Formula & System & Functional & Shortest O-Rh bond length between adsorbate and surface [angstrom] & Largest change in Si-O bond length on adsorption [angstrom] & Largest change in Si-C bond length on adsorption [angstrom] \\
\hline
SiMe3(OH) adsorbed on bare Rh(111) & coverage 1.01 × 10¹⁴ cm⁻², molecular state & r²SCAN+rVV10 & 2.21 & 0.041 & -0.015 \\